DFT results

| Crystal | Symmetry | Theory | Average distance from the S site to the atoms in its nearest-neighbour shell [Å] |
|---|---|---|---|
| Sr3MoS6 | P21/c | r²SCAN | 2.403 |
| Bi2S3 | P21/m | r²SCAN | 2.855 |
| ScInS3 | P2/m | HSE06 | 2.454 |
| KS3 | C2 | PBEsol | 2.072 |
| SnGe2S3 | P21/m | r2SCAN+rVV10 | 2.553 |
| GeS3 | P21/m | r2SCAN+rVV10 | 2.348 |
| Ta2NbS4 | Pm | r²SCAN | 2.539 |
| C12H32N2S9 | C2 | rVV10 | 1.509 |
| Nb3VS10 | Pm | r2SCAN+D3(BJ) | 2.372 |
| BaCuMnS3 | P21/m | PBEsol | 2.413 |
| HfTi2S6 | C2/m | r²SCAN | 2.433 |
| SrCaS4 | C2/m | r²SCAN | 2.104 |